[r²SCAN+rVV10] amorphous Bi39Ta37Zr24 oxide (remark: a learned potential made the glass): harmonic specific heat at 500 K = 0.332 kJ/(kg K), harmonic specific heat at 600 K = 0.342 kJ/(kg K)
[r²SCAN+rVV10] amorphous C65B29N6 at 2.743 g/cm³ (remark: a learned potential made the glass): harmonic specific heat at 100 K = 0.107 kJ/(kg K), harmonic specific heat at 150 K = 0.262 kJ/(kg K), harmonic specific heat at 200 K = 0.446 kJ/(kg K), harmonic specific heat at 250 K = 0.636 kJ/(kg K), harmonic specific heat at room temperature = 0.816 kJ/(kg K), harmonic specific heat at 400 K = 1.13 kJ/(kg K)
[r²SCAN+rVV10] a-Si-O-N (N/(N+O) = 0.27) (remark: a learned potential made the glass): harmonic specific heat at 500 K = 0.965 kJ/(kg K), harmonic specific heat at 600 K = 1.03 kJ/(kg K)
[r²SCAN] Co–Fe–Si–B amorphous alloy (44 at.% Co, 20 at.% Fe, 19 at.% Si and 17 at.% B) (remark: a learned potential made the glass): harmonic specific heat at 500 K = 0.529 kJ/(kg K), harmonic specific heat at 600 K = 0.539 kJ/(kg K)
[r²SCAN+rVV10] a-B0.768C0.085N0.146:H (18 at.% H, density 1.759 g/cm³) (remark: a learned potential made the glass): harmonic specific heat at 500 K = 1.72 kJ/(kg K), harmonic specific heat at 600 K = 1.90 kJ/(kg K)
[r²SCAN+rVV10] amorphous Hf72Sr28 oxynitride with 18% N (remark: a learned potential made the glass): harmonic specific heat at 100 K = 0.133 kJ/(kg K), harmonic specific heat at 150 K = 0.188 kJ/(kg K), harmonic specific heat at 200 K = 0.230 kJ/(kg K), harmonic specific heat at 250 K = 0.261 kJ/(kg K), harmonic specific heat at room temperature = 0.283 kJ/(kg K), harmonic specific heat at 400 K = 0.312 kJ/(kg K)
[r²SCAN] amorphous Co59Ni22Hf19 (remark: a learned potential made the glass; some cells are partly ordered): harmonic specific heat at 100 K = 0.186 kJ/(kg K), harmonic specific heat at 150 K = 0.238 kJ/(kg K), harmonic specific heat at 200 K = 0.264 kJ/(kg K), harmonic specific heat at 250 K = 0.277 kJ/(kg K), harmonic specific heat at room temperature = 0.285 kJ/(kg K), harmonic specific heat at 400 K = 0.294 kJ/(kg K)
[r²SCAN+rVV10] a-As–Te–Se (38 at.% As, 26 at.% Te and 36 at.% Se) (remark: a learned potential made the glass): harmonic specific heat at 500 K = 0.272 kJ/(kg K), harmonic specific heat at 600 K = 0.274 kJ/(kg K)